{"compound": "a free-standing (101) film of 3 cation layers cut from tetragonal (P42/nmc) HfO2", "system": "indexed on a 3.6 × 3.6 × 5.2 Å cell, with 4 × (O replaced by 2 F) on each face per 45 Å² cell", "method": "r2SCAN+rVV10", "remark": "not checked against measurements; it may have no barrier to the lower form; only metastable", "γ_surf (mean of both faces, relative to the crystal and free HF and H2O at 0 K) [J/m²]": -0.66, "excess energy over the bulk monoclinic (P21/c) polymorph and free HF and H2O molecules at 0 K [meV per cation]": -179.6, "oxygen-to-fluorine substitution energy of the bare film per O replaced by 2 F (reactant HF, byproduct H2O, negative if favorable) [eV]": -1.537, "ΔE above the lowest-energy configuration found for the same film [meV per cation]": 189, "abs(E_vac(top face) − E_vac(bottom face)) [eV]": 0.00, "ionization potential change ΔI compared with the bare slab (bulk valence band top to vacuum level, both faces averaged) [eV]": 2.86}
{"compound": "vacuum-separated ZrO2 (-101) slab containing 8 cation layers and constructed from the monoclinic structure (space group P21/c)", "system": "oxygen replaced with nitrogen on both faces, 1 × (3 out, 2 in) per face per 35 Å² cell", "method": "HSE06 on r2SCAN+rVV10 geometries", "remark": "not checked against measurements", "γ_surf (mean of both faces, relative to the crystal and free NH3 and H2O at 0 K) [J/m²]": 3.16, "excess energy over the bulk monoclinic (P21/c) polymorph and free NH3 and H2O molecules at 0 K [meV per cation]": 872.9, "E_sub per 2 N replacing 3 O (bare film reference, NH3 source, H2O by-product, negative if favorable) [eV]": 3.965, "abs(E_vac(top face) − E_vac(bottom face)) [eV]": 0.00, "ionization potential change ΔI compared with the bare slab (bulk valence band top to vacuum level, both faces averaged) [eV]": 0.26}
{"compound": "freestanding Hf0.5Zr0.5O2 membrane with (110) faces and 12 cation layers, derived from the polar oIII polymorph (Pca2_1)", "system": "bare faces, alternately stacked Hf and Zr planes, polar direction parallel to c", "method": "r2SCAN on r2SCAN+rVV10 geometries", "remark": "not checked against measurements", "γ_surf (mean of both faces) [J/m²]": 1.73, "E − E(bulk monoclinic P21/c) [meV per cation]": 385.7, "energy of the parent bulk crystal relative to the bulk monoclinic (P21/c) phase [meV per cation]": 55.3, "abs(E_vac(top face) − E_vac(bottom face)) [eV]": 0.01}